Calculated properties

tetragonal Cu$_{2}$AuBiSe$_{4}$ (space group I$\bar{4}$2m, No. 121) was studied in r²SCAN+rVV10, where its computed VBM–CBM gap equals 0.0 eV.